crystal	space group	system	method	remark	result
an O vacancy in amorphous In-Ga-Zn oxide (In:Ga:Zn = 1:2:1)	-	-	HSE06 hybrid DFT	a learned potential made the glass; not checked against measurements	σ_Em,LR over samples, from the deepest site, q = +2 0.22 eV
Sn-substitutional Ge in freestanding ML 1T-SnS2	-	-	r2SCAN+rVV10+SOC	such values missed their lab check	(−1/−2) thermodynamic transition level above the valence band edge 2.76 eV; (−1/−2) thermodynamic transition level below the conduction band edge -0.81 eV; position of the -1/-2 defect transition level relative to E_vac -4.35 eV; (+2/0) thermodynamic transition level above the valence band edge -0.12 eV; (+2/0) thermodynamic transition level below the conduction band edge 2.08 eV; position of the +2/0 defect transition level relative to E_vac -7.23 eV
bare Mo(110) surface	-	reaction Mo(CO)6 → Mo(CO)6* (between the inhibitors) at a full inhibitor layer of butylamine (bound by BuNH2 → C4H10N* + ½ H2; 5.9 per nm²), less one molecule per cell,, lateral cell area 1.54 nm², under 10 Pa of gas	transition-state theory on optB88-vdW//r2SCAN+rVV10	not checked against measurements; from a constrained structure, not a true saddle; its electronic state is in doubt; the top may be a constrained point on the way into the layer; with estimated vibrations	activation energy for reaction out of the adsorbed state from the Arrhenius equation at 250 °C 1.62 eV; log10 k_fwd (k_fwd in s⁻¹, adsorbed reactant) at 250 °C -6.3
substitutional Cl on one Si site 2.7 Å below the Si-terminated IrSi(011) surface	-	lattice constants ordered b < a < c	rev-vdW-DF2	this method missed its lab check on pure metals; a whole plane shifted sideways, so it may depend on the slab's size; reference state: a whole plane shifted sideways, so it may depend on the slab's size	segregation energy relative to the equivalent site 4.5 Å below the surface (negative if this site is favored) 0.53 eV
the reaction CH3NC(CH2)NCH3* → CH3NC(CH2)NCH2* + H* on Si-terminated NiSi2(111)	-	-	r2SCAN+rVV10//rev-vdW-DF2	not checked against measurements	surface reaction energy ΔE, each adsorbate in its own cell 0.18 eV
gas-phase reaction Li(triaz) → Li + triaz	-	triaz: 1,3-diisopropyltriazenido	r2SCAN-D4//PBE0-D3(BJ)	not checked against measurements	BDE at 298 K 335.3 kJ/mol
elementary step CH3N(C)CHCN(CH2)CH3* + O* → CH3N(C)CHCN(CH)CH3* + OH* on Co(0001)	-	-	harmonic transition-state theory on RPBE//rev-vdW-DF2	-	200 °C forward rate constant per site at unit coverages, log10(k/s⁻¹) 2.7; 300 °C forward rate constant per site at unit coverages, log10(k/s⁻¹) 4.5; 400 °C forward rate constant per site at unit coverages, log10(k/s⁻¹) 5.8; log10 of the site-normalized backward rate constant in s⁻¹ at unit coverages, 300 °C 3.5
the reaction N2H4* → NH2NH* + H* on Ir(111) precovered with 3.9 NH per nm²	-	1.03 nm² cell	harmonic transition-state theory on RPBE//rev-vdW-DF2	the layer has a lower arrangement that the search missed; the search may have missed a lower arrangement of the layer; any barrier to entering the layer is left out	log10 of the reactive sticking coefficient at 300 °C, neglecting site blocking by the layer -8.2
α-quartz SiO2(0001) with 9.7 geminal silanols per nm², following F-for-OH substitution at 3.5 per nm²	-	1.44 nm² surface cell	HSE06//r2SCAN+rVV10	-	VBM position of the slab on the absolute vacuum scale -9.31 eV; absolute conduction band edge energy of the slab (vacuum scale) -1.81 eV
clean Si(001)-2×1 at an in-plane strain of +3.0%	-	reaction BH3(g) → BH2* + H* (dissociative adsorption) at the two atoms of one dimer (bare Si and bare Si), 2.51 nm² surface cell	r2SCAN+rVV10	-	d(B-Si) of the new bond, product 1.95 angstrom; d(H-Si) of the new bond, product 1.50 angstrom
F-doped silicon oxide (SiOF) with 7 at.% F (amorphous Si36F8O68 model)	-	reaction Si-O + NH3 → Si-NH2 + H-O of one molecule with one Si-O bond, cleavage of one 1.61 Å bond selected for a low-lying TS, attacked Si coordinated to 1 F and 3 O, departing O to 2 Si, bond angle 135° at that O	r2SCAN on r2SCAN+rVV10 geometries	not checked against measurements; the glass is a bond-switching model; other bonds change too	energy of the pre-reaction complex relative to the gas-phase molecule and the bare glass -0.23 eV
amorphous InGaZnO4 (a-InGaZnO4)	-	O atom (bonded to 1 Ga and 3 Zn; to 1 Ga and 2 Zn without the defect; 2.98 Å from the defect) at an O vacancy (charge 0; the missing O was bonded to 2 In and 1 Zn; nearest metals Zn at 1.7 Å, In at 1.8 Å, In at 2.2 Å, Zn at 2.7 Å and Zn at 3.1 Å)	r2SCAN meta-GGA	such values missed their lab check; a learned potential made the glass	NQCC C_Q for ¹⁷O 3.41 MHz; asymmetry parameter η of the electric field gradient tensor 0.56
aqueous conversion of [Y(C2H5O7P2)(OH)(H2O)6]⁻ (square antiprismatic, singlet, ligand bound by 1 phosphoryl O, protonated at alcohol O and phosphoryl O) to [Y(C2H5O7P2)(OH)(H2O)6]⁻ (capped square antiprismatic, singlet, ligand bound by 2 phosphoryl O, protonated at alcohol O and phosphoryl O)	-	ligand, in any protonation state: 1-hydroxyethane-1,1-diphosphonate	ωB97M-V/SMD//B3LYP-D4 with 12 explicit outer waters and a learned potential's vibrations	not checked against measurements; unsure by about 10 kJ/mol	ΔG° at 25 °C 39.0 kJ/mol
O3 on clean monoclinic HfO2(001)	-	molecular adsorbate, areal density 0.95 nm⁻²	r2SCAN+rVV10	the surface is metastable, as it has a lower form; at best metastable, as a reacted form is lower in r2SCAN+rVV10; a bond of the surface opens	electronic adsorption energy ΔE_ads, exothermic negative -1.88 eV
gallium mononitride (GaN)	No. 216	shifted (110) antiphase boundary	r2SCAN meta-GGA	not checked against measurements	fault energy per unit area 1298 mJ/m²
hafnium zirconate (HfZrO4)	No. 7	Co dopant on a Hf site, total spin moment of 2 μB in the +1 charge state and 3 μB in the 0 charge state, with a metastable structure in the 0 charge state	HSE06 hybrid DFT	the same atoms are lower as another defect; the carrier changes its orbital on the way; a real capture probably passes through an excited state; such barriers missed their lab check, and real ones can be far lower	Marcus-theory energy barrier to electron capture, initial charge +1 2.37 eV
aqueous conversion of [Cu(CH4N2O)(H2O)2]⁺ (distorted T-shaped, singlet, ligand bound by 1 carbonyl O) to [Cu(CH4N2O)(H2O)3]⁺ (tetrahedral, singlet, ligand bound by 1 amide N)	-	balanced by liquid water; ligand, in any protonation state: urea	ωB97M-V/SMD//B3LYP-D4 with no outer waters	not checked against measurements	ΔG° at 25 °C 18.5 kJ/mol
β-Si3N4(0001) with 6.0 OH and 6.0 NH per nm²	-	reaction Ru(chd)(CO)3 → Ru(chd)(CO)2* + CO (Ru(chd)(CO)3 = tricarbonyl(1,3-cyclohexadiene)ruthenium), 1.50 nm² cell	ωB97M-V//r2SCAN+rVV10	r2SCAN+rVV10 missed its lab check on barriers; the slab has a lower form	activation barrier relative to the adsorbed state 1.45 eV; apparent activation energy relative to the separated reactants 0.73 eV
α-aluminium oxide	No. 167	Bi dopant on an Al site	DD-RSH-CAM	-	most positive stable charge 2 e
a (111) superlattice of rock-salt MgO and BeO	-	4 and 2 cation planes in turn, stress-free, space group P1	r2SCAN+rVV10	not checked against measurements; the rock-salt cell is partly reconstructed; functionals give different space groups	proportion of the valence band edge derived from oxygen states 0.98; fraction of O character at the bottom of the conduction band 0.53; fraction of Mg character at the bottom of the conduction band 0.38; fraction of Be character at the bottom of the conduction band 0.08
amorphous SiOₓ with x = 1.5 (modelled as Si44O66)	-	reaction Si-Si + NH3 → Si-NH2 + H-Si of one molecule with one Si-Si bond, at one 2.42 Å bond picked for a low transition state, with the attacked Si bonded to 2 O and 2 Si, and the leaving Si to 2 O and 2 Si at angles of 101°, 105° and 125° to the bond	rev-vdW-DF2 on r2SCAN+rVV10 geometries	not checked against measurements; the glass is a bond-switching model; other bonds change too	energy of the pre-reaction complex relative to the gas-phase molecule and the bare glass -0.20 eV
polar orthorhombic HfO2 (space group 29) with a cation-site Ce fraction of 6.25%	-	σ = 0, one Hf30Ce2O64 SQS supercell, coherent polarization reversal with polar/spacer layer exchange	r2SCAN+rVV10	another path to the same state is lower	volume per cation site (TS) 35.68 Å3; computed bandgap (at the transition state) 2.5 eV
gas-phase reaction Zn(nacnac)2 → Zn(nacnac) + nacnac	-	nacnac: N,N'-dimethyl-2,4-pentanediiminato	PBE0-D3(BJ)	not checked against measurements	BDE at 298 K 393.0 kJ/mol; ΔrS(298 K, 1 bar) 221 J/(mol K)
Li2CdSn	No. 225	r²SCAN geometry	HSE06 + Boltzmann transport with a constant mean free path	the same calculation in r2SCAN missed its lab check; the lattice has imaginary phonons at 295 K in one or more functionals; the mean Hall coefficient's sign depends on the scattering that is assumed	low-field ordinary Hall constant at 295 K (positive if hole-like) 1.38 ×10⁻¹⁰ m³/C
rutile-phase TiO2 containing 1 Al in place of Ti and 1 F in place of O per 8 formula units	-	+2% biaxially strained (110) film, most favorable arrangement found, P1 structure, a ≤ b in the ideal rutile setting, single-domain fixed-strain response at 0 K	r2SCAN+rVV10 with PBEsol's Born charges and ε∞	this method missed its lab check; the cell is polar, so this may be a frozen ferroelectric's response; undoped rutile TiO2 comes out much too soft	smallest principal value of the zero-frequency dielectric tensor 70.4; intermediate principal static dielectric constant 134; highest principal value of the static permittivity tensor 205
a-In-Zn-O (cation ratio In:Zn = 1:3)	-	Zn atom (bonded to 5 O; 3.17 Å from the defect) at an O vacancy holding one H (charge +1; as H on metal; the missing O was bonded to 2 In and 2 Zn; nearest metals In at 2.1 Å, Zn at 2.2 Å, In at 2.5 Å, Zn at 2.7 Å and Zn at 2.7 Å)	r2SCAN meta-GGA	such values missed their lab check; a learned potential made the glass	nuclear quadrupole coupling constant C_Q of ⁶⁷Zn 21.8 MHz; asymmetry parameter η of the electric field gradient tensor 0.09
conversion of Rh(acac)(CO) to Rh(C2H5)(acac)I(CO) by vapor-phase oxidative addition of CH3CH2I	-	acac: acetylacetonate	ωB97X-D3(BJ)	-	Hirshfeld partial charge on Rh in the reaction product 0.40 e
amorphous InGaZnO4 capped with amorphous HfO2	-	Zn atom (bonded to 3 O at 1.84 to 2.00 Å; 0.5 Å into the amorphous InGaZnO4 from the interface) in a stack	HSE06 ΔSCF	atoms' shifts narrowly missed their lab check; one small model of the interface	Zn 2p BE shift (reference: mean peak position inside the amorphous InGaZnO4 film) -0.43 eV
Co⁺ + Cl + 2e⁻ channel of gas-phase CoCl electron ionization	-	-	r2SCAN-D4//ωB97X-D3(BJ)	not checked against measurements; the double hybrid and the other functionals disagree	0 K thermochemical threshold energy 11.94 eV
CH3CH2CH2 on the Si-terminated PtSi(011) surface (axes b < a < c)	-	-	rev-vdW-DF2	-	total net Bader charge summed over the adsorbate atoms -0.60 e; adsorbate-induced work function change, one adsorbate per 1.58 nm² -0.23 eV; harmonic ν_max of the adsorbate 3007 cm-1
aluminum at the coincidence-lattice interface of rhodium (111) with the titanium-terminated (111) face of TiN	-	1 solute per 1.00 nm², 16:13 surface unit cell match, twist angle 13.9°, TiN strain -0.4% and -0.4%	RPBE	not checked against measurements; an idealized interface, with no sites tried inside the TiN	solute segregation energy to the lowest-energy site from a substitutional site in bulk Rh (negative if bound) 0.00 eV
La3Pd5Si	No. 74	at the r2SCAN equilibrium geometry, lattice constants ordered a < c < b	HSE06 hybrid DFT	-	ballistic conductance per unit area across the (111) plane 0.252 ×10¹⁵ S/m²